DFT results

Q: What does r2SCAN give for an In atom (with a share of the trapped electrons; neighbours O at 2.07, 2.18, 2.23 and 2.50 Å; nearest metal Ga at 2.60 Å; 3.67 Å from the defect) at interstitial H (charge -1; as a hydroxyl; nearest metals Ga at 2.6 Å, In at 2.7 Å, Ga at 2.8 Å, Ga at 2.9 Å and Ga at 3.2 Å) in amorphous In-Ga oxide (In:Ga = 1:5) (remark: a learned potential made the glass; metals trap two of the electrons, and in HSE06 such forms are almost never as stable as charge +1; includes a lasting rearrangement of the glass)?
A: The number of s electrons gained within the atom's sphere on introducing the defect is 0.16.

Q: What does r2SCAN give for a Ga atom (with a share of the trapped electrons; neighbours O at 1.88, 1.91 and 2.04 Å; nearest metal Zn at 2.37 Å; 5.64 Å from the defect) at interstitial H (charge -1; as a hydroxyl; nearest metals Ga at 2.4 Å, Ga at 2.4 Å, Ga at 2.6 Å, Ga at 2.9 Å and Ga at 3.0 Å) in amorphous Ga-Zn oxide (Ga:Zn = 2:1) (remark: a learned potential made the glass; metals trap two of the electrons; includes a lasting rearrangement of the glass)?
A: The number of s electrons gained within the atom's sphere on introducing the defect is 0.16.

Q: What does r2SCAN give for a Ga atom (with a share of the trapped electrons; neighbours O at 1.89, 1.89 and 1.91 Å; nearest metal Ga at 2.41 Å; 1.41 Å from the defect) at an O vacancy (charge 0; the missing O was bonded to 3 Ga and 1 Zn; nearest metals Ga at 1.4 Å, Ga at 1.8 Å, Zn at 2.6 Å, Ga at 2.8 Å and Ga at 3.5 Å) in amorphous gallium zinc oxide with an atomic Ga:Zn ratio of 5:1 (remark: a learned potential made the glass; includes a lasting rearrangement of the glass)?
A: The number of s electrons gained within the atom's sphere on introducing the defect is 0.07.

Q: What does r2SCAN give for an In atom (with a share of the trapped electrons; neighbours O at 2.12, 2.20, 2.28 and 2.36 Å; nearest metal In at 3.16 Å; 1.87 Å from the defect) at an O vacancy holding one H (charge -1; as H on metal; the missing O was bonded to 4 In; nearest metals In at 1.9 Å, In at 1.9 Å, In at 2.2 Å, In at 2.7 Å and In at 3.9 Å) in amorphous In-Ga-Zn oxide (In:Ga:Zn = 4:1:1) (remark: a learned potential made the glass; it may ionize in a larger cell; metals trap two of the electrons, and in HSE06 such forms are almost never as stable as charge +1)?
A: The number of s electrons gained within the atom's sphere on introducing the defect is 0.16.

Task: estimate the r2SCAN result for an In atom (with a share of the trapped electrons; neighbours O at 2.10, 2.10 and 2.14 Å; nearest metal Zn at 2.59 Å; 3.96 Å from the defect) at interstitial H (charge -1; as a hydroxyl; nearest metals Zn at 2.6 Å, Zn at 2.6 Å, In at 2.6 Å, In at 2.8 Å and In at 2.8 Å) in amorphous 2:1:3 indium-gallium-zinc oxide (remark: a learned potential made the glass; it may ionize in a larger cell; metals trap two of the electrons, and in HSE06 such forms are almost never as stable as charge +1; includes a lasting rearrangement of the glass).
Answer: number of s electrons gained within the atom's sphere on introducing the defect 0.20

Task: estimate the r2SCAN result for an In atom (with a share of the trapped electrons; neighbours O at 2.11, 2.16, 2.16 and 2.20 Å; nearest metal Zn at 2.58 Å; 2.67 Å from the defect) at interstitial H (charge -1; as a hydroxyl; nearest metals Ga at 2.5 Å, In at 2.6 Å, In at 2.7 Å, Zn at 2.8 Å and In at 2.8 Å) in amorphous In-Ga-Zn oxide (In:Ga:Zn = 3:1:1) (remark: a learned potential made the glass; it may ionize in a larger cell; metals trap two of the electrons, and in HSE06 such forms are almost never as stable as charge +1).
Answer: number of s electrons gained within the atom's sphere on introducing the defect 0.14

Task: estimate the r2SCAN result for a Zn atom (with a share of the trapped electrons; neighbours O at 2.03, 2.06 and 2.06 Å; nearest metal Zn at 2.45 Å; 2.31 Å from the defect) at interstitial H (charge -1; as a hydroxyl; nearest metals Zn at 2.3 Å, Zn at 2.5 Å, Zn at 2.5 Å, Zn at 2.6 Å and Zn at 2.9 Å) in amorphous 1:1:4 indium-gallium-zinc oxide (remark: a learned potential made the glass; metals trap two of the electrons, and in HSE06 such forms are almost never as stable as charge +1; includes a lasting rearrangement of the glass).
Answer: number of s electrons gained within the atom's sphere on introducing the defect 0.08

Q: What does r2SCAN give for a Ga atom (with a share of the trapped electrons; neighbours O at 1.88, 1.97, 1.97 and 2.19 Å; nearest metal Ga at 2.41 Å; 3.28 Å from the defect) at interstitial H (charge -1; as a hydroxyl; nearest metals Ga at 2.4 Å, Ga at 2.5 Å, Ga at 2.7 Å, Ga at 3.3 Å and Ga at 3.3 Å) in glassy Ga2O3 (remark: a learned potential made the glass; metals trap two of the electrons; includes a lasting rearrangement of the glass)?
A: The number of s electrons gained within the atom's sphere on introducing the defect is 0.13.

Q: What does r2SCAN give for a Zn atom (with a share of the trapped electrons; neighbours O at 1.92, 1.92 and 2.33 Å; nearest metal Zn at 2.45 Å; 4.58 Å from the defect) at interstitial H (charge -1; as a hydroxyl; nearest metals Zn at 2.4 Å, Ga at 2.4 Å, Zn at 2.5 Å, Zn at 2.6 Å and Ga at 2.6 Å) in amorphous 1:3:6 indium-gallium-zinc oxide (remark: a learned potential made the glass; metals trap two of the electrons, and in HSE06 such forms are almost never as stable as charge +1; includes a lasting rearrangement of the glass)?
A: The number of s electrons gained within the atom's sphere on introducing the defect is 0.08.

Q: What does r2SCAN give for a Zn atom (with a share of the trapped electrons; neighbours O at 1.97, 1.99 and 2.07 Å; nearest metal Zn at 2.51 Å; 1.59 Å from the defect) at an O vacancy (charge 0; the missing O was bonded to 4 Zn; nearest metals Zn at 1.6 Å, Zn at 1.8 Å, Zn at 1.8 Å, Zn at 2.2 Å and Zn at 2.7 Å) in amorphous indium zinc oxide with an atomic In:Zn ratio of 1:5 (remark: a learned potential made the glass; it may ionize in a larger cell)?
A: The number of s electrons gained within the atom's sphere on introducing the defect is 0.05.

Q: What does r2SCAN give for a Ga atom (with a share of the trapped electrons; neighbours O at 1.88, 1.94 and 1.95 Å; nearest metal In at 2.73 Å; 1.62 Å from the defect) at an O vacancy holding one H (charge -1; as H on metal; the missing O was bonded to 2 In and 1 Ga; nearest metals Ga at 1.6 Å, In at 1.9 Å, In at 2.4 Å, In at 3.1 Å and Ga at 3.1 Å) in amorphous indium gallium oxide with an atomic In:Ga ratio of 2:1 (remark: a learned potential made the glass; metals trap two of the electrons, and in HSE06 such forms are almost never as stable as charge +1)?
A: The number of s electrons gained within the atom's sphere on introducing the defect is 0.13.

Q: What does r2SCAN give for a Ga atom (with a share of the trapped electrons; neighbours O at 1.90, 1.93 and 1.93 Å; nearest metal Ga at 2.66 Å; 1.64 Å from the defect) at an O vacancy (charge 0; the missing O was bonded to 3 Ga; nearest metals Ga at 1.5 Å, Ga at 1.6 Å, Ga at 2.4 Å, In at 3.4 Å and Ga at 3.4 Å) in amorphous indium gallium oxide with an atomic In:Ga ratio of 1:1 (remark: a learned potential made the glass)?
A: The number of s electrons gained within the atom's sphere on introducing the defect is 0.08.

Q: What does r2SCAN give for a Ga atom (with a share of the trapped electrons; neighbours O at 1.91, 1.93 and 1.98 Å; nearest metal Zn at 2.46 Å; 1.99 Å from the defect) at an O vacancy holding one H (charge -1; as H on metal; the missing O was bonded to 1 In, 2 Ga and 1 Zn; nearest metals Zn at 1.6 Å, Ga at 2.0 Å, Ga at 2.1 Å, In at 2.5 Å and Ga at 2.9 Å) in amorphous In-Ga-Zn oxide (In:Ga:Zn = 2:3:1) (remark: a learned potential made the glass; it may ionize in a larger cell; metals trap two of the electrons, and in HSE06 such forms are almost never as stable as charge +1)?
A: The number of s electrons gained within the atom's sphere on introducing the defect is 0.20.